Computed values

r²SCAN ΔSCF on r²SCAN+rVV10 geometries predicts that an O atom (bonded to Mo, and to Ta of the surface) of intact adsorbed MoO2Cl2 on Ta₂O₅ (amorphous, 4.7 surface OH per nm²) (coverage 0.79 per nm²) (remark: not checked against measurements; one small patch, and a learned potential made the glass; the surface is metastable, as it has a lower form) has a core-level O 1s binding-energy shift (relative to O bonded to Mo in gaseous MoO2Cl2) of -2.75 eV, an initial-state part of the O 1s shift (relative to O bonded to Mo in gaseous MoO2Cl2) of -1.15 eV and a final-state (screening) part of the O 1s shift (relative to O bonded to Mo in gaseous MoO2Cl2) of -1.60 eV.

r²SCAN on r²SCAN+rVV10 geometries gives a C atom (bonded to 3 C, and to W of the surface) of intact adsorbed Pt(MeCp)Me3 on bare W(110) (coverage 0.88 per nm²) (remark: partly dissociated, with a bond stretched by over 18%; at best metastable, as a reacted form is lower) a Bader charge of C (ground state) of -0.21 e, a Bader charge of C (with the core hole, counting its charge) of -1.18 e and an adsorbate's gain of Bader electrons with the core hole (which overstates the charge transfer) of 0.88.

DFT (r2SCAN) gives phosphorus on the carbon sublattice at the C-core 30° Shockley partial dislocation in carborundum (F4̄3m, No. 216) (Burgers vector 1/6⟨112⟩, line along ⟨110⟩, glide plane (111), core structure: glide set, with its core atoms paired along the line, one defect per 12.3 Å of line) (remark: this method missed its lab check in Si) a binding energy to the dislocation (positive if they attract, Fermi level 0.49 eV above the valence band) of 1.24 eV and a binding energy to the dislocation (positive if they attract, Fermi level 1.72 eV above the valence band) of 1.24 eV.

HSE06-D3(BJ) gives the band of the Al-O stretch of OH bonded to Al and Hf (one mode per cell) at the reacting site after the step O-H* + HfCl4 → O-HfCl3* + HCl on (OH + H)/AlN(101̄0) at full coverage (one OH atop each surface Al, one H atop each surface N) (0.9 nm² cell) (remark: not checked against measurements; this method's intensities are noisy here, and weak ones by twofold or more; the product may have lower forms) an infrared intensity (per cell, field normal to the surface) of 65 km/mol.